First-principles data

Cr3Si-type triniobium aluminide | PET-OMat-S (machine-learned potential) | cell volume per atom 17.7 A^3/atom
WMoO6 (No. 25), uniaxial ε_[001] = +1.5%, ε⊥ = 0 | GGA-PBEsol | E_strained − E_unstrained 1.008 meV/atom | uniaxial stress σ (positive in tension) 2.173 GPa